First-principles data

Within r2SCAN, Mo$_8$Nb$_3$W [Immm] is found to have a density of states within about 0.4 eV of the Fermi level of 0.496 states/eV per atom. Within LDA, a 2D sheet of Cl$_4$OOsTl [C2/m] (1 layer thick) is found to have a theoretical band gap of 0.00 eV.